## Sc3Rh2Pt (P4/mmm)
r2SCAN results
DOS at EF with SOC: 0.49 per eV per atom
spin-orbit-corrected cohesive energy E_coh: 5.75 eV per atom

## Zr2Au3Ga (Pmm2)
r2SCAN results
B0: 143 GPa

## Rb3Ce2PaSe6 (C2/m)
r²SCAN+rVV10 results
distance between the nearest protactinium and selenium atoms: 2.93 Å
distance between the nearest cerium and selenium atoms: 3.01 Å
distance between the nearest rubidium and selenium atoms: 3.41 Å

## CaSc4Au5 (P4/mmm)
r2SCAN results
ε′(633 nm): -3.5
absorptive part ε2 of the complex permittivity for 633 nm light: 6.2

## Ba2AgAl4Si3 (P-4m2)
r2SCAN results
ρ × λ (worst axis): 104 ×10⁻¹⁶ Ω m²

## Hf4Co5Zn (P4/mmm)
r2SCAN results
avg. Bader vol. (Hf): 13.8 Å3
avg. Bader vol. (Co): 16.5 Å3
avg. Bader vol. (Zn): 13.1 Å3

## Sc2MgZn3 (P4/mmm)
r2SCAN results
reflectance at 450 nm: 52 %
reflectance at 550 nm: 57 %
reflectance at 633 nm: 59 %
reflectance at 650 nm: 59 %

## Tl6WO12 (R-3)
r2SCAN results
E_hull: 0.0 meV atom⁻¹
cohesive energy (E_coh): 3.98 eV per atom
ρ: 10.27 g/cc
formation energy per atom including spin-orbit coupling: -1.073 eV per atom

## Ra2LuIrO6 (Fm-3m)
r2SCAN results
electric field gradient (EFG) Vzz at radium nuclei: 0.00 ×10²¹ V/m²
electric field gradient (EFG) Vzz at lutetium nuclei: 0.00 ×10²¹ V/m²
electric field gradient (EFG) Vzz at iridium nuclei: 0.00 ×10²¹ V/m²
electric field gradient (EFG) Vzz at oxygen nuclei: 8.03 ×10²¹ V/m²
EFG asymmetry parameter η at the O site: 0.00
size of the O NMR quadrupolar coupling CQ: 4.97 MHz

## HgCr(SeO4)2 (C2/m)
r2SCAN results
effective mass of electrons at an angle of 8° to [101]: 1.8 m₀
effective mass of electrons at an angle of 5° to [10−1]: 4.5 m₀
me* along b: 4.8 m₀

## MoIr5 (Cmmm)
r2SCAN results
cell volume per atom: 14 Å^3/atom

## ScTiB3 (Cmcm)
r2SCAN results
3d orbital population per Sc atom (occupied states): 1.9
EF-referenced center of mass of the occupied Sc 3d partial DOS: -2.79 eV
3d orbital population per Ti atom (occupied states): 2.8
EF-referenced center of mass of the occupied Ti 3d partial DOS: -1.71 eV
2p orbital population per B atom (occupied states): 2.6
EF-referenced center of mass of the occupied B 2p partial DOS: -3.55 eV

## La5PdAu2 (Pbam)
r2SCAN results
bare plasma frequency ωpl: 2.35 eV
rms Fermi velocity ⟨v_F²⟩^(1/2): 2.47 ×10⁵ m/s
ρλ: 24.0 ×10⁻¹⁶ Ω m²
smallest principal plasma frequency: 2.04 eV
largest intraband plasma frequency: 2.65 eV
resistivity–mean free path product along the best axis: 19.1 ×10⁻¹⁶ Ω m²

## CuAg2Au2Zn (Pmc2_1)
r2SCAN results
cell volume per atom: 16 Å^3/atom

## MoCrB (Pmma)
r2SCAN results
avg. Bader vol. (Mo): 13.2 Å3
avg. Bader vol. (Cr): 9.8 Å3
avg. Bader vol. (B): 9.1 Å3

## LaPdTl (P-62m)
r2SCAN results
spectral width of the hyperbolic regime: 0.00 eV
average interband dielectric loss factor ε″ over the 800–2500 nm band: 32

## calcium hydride iodide (P4/nmm)
r²SCAN+rVV10 results
size of the H NMR quadrupolar coupling CQ: 0.0043 MHz
highest pure quadrupole resonance frequency of hydrogen: 0.0032 MHz
electric field gradient (EFG) Vzz at iodine nuclei: -1.36 ×10²¹ V/m²
EFG asymmetry parameter η at the I site: 0.00
size of the I NMR quadrupolar coupling CQ: 22.6 MHz
highest pure quadrupole resonance frequency of iodine: 6.78 MHz

## Cu3MnSe4 (I-42m)
r2SCAN results
density of electronic states at εF: 0.68 per eV per atom

## Ag2AuZnGa (P2_1/m)
r2SCAN results
CIELAB lightness L*: 87
a*: 0.00
b* coordinate in CIELAB colour space: -1
C*: 1

## C15H9I2N (P-1)
r²SCAN+rVV10 results
5p orbital population per I atom (occupied states): 4.9
DOS-weighted average of E − E_VBM over occupied I 5p states: -1.47 eV

## Fr2NaSbBr6 (Fm-3m)
r²SCAN+rVV10 shifted to the HSE06 gap results
photon energy at which the direct absorption coefficient reaches 10 μm⁻¹: 3.53 eV
589 nm absorption coefficient due to k-conserving transitions: 0.00 per μm
ideal solar cell efficiency η (thickness L = 0.5 μm, direct absorption): 1.5 %

## LaMnC2 (Amm2)
r2SCAN results
ε′(633 nm): 12
absorptive part ε2 of the complex permittivity for 633 nm light: 17

## SrFePuO6 (P-31c)
r²SCAN+U results
abs(m_spin) on Fe (SOC): 3.96 μ_B
abs(m_spin) on Pu (SOC): 1.10 μ_B
total spin magnetization with SOC: 5.95 μB per formula unit

## Ba2SnS3F2 (Pnma)
r2SCAN results
electric field gradient (EFG) Vzz at barium nuclei: 3.16 ×10²¹ V/m²
EFG asymmetry parameter η at the Ba site: 0.11
size of the Ba NMR quadrupolar coupling CQ: 18.0 MHz
highest pure quadrupole resonance frequency of barium: 9.03 MHz
electric field gradient (EFG) Vzz at tin nuclei: -17.2 ×10²¹ V/m²
EFG asymmetry parameter η at the Sn site: 0.14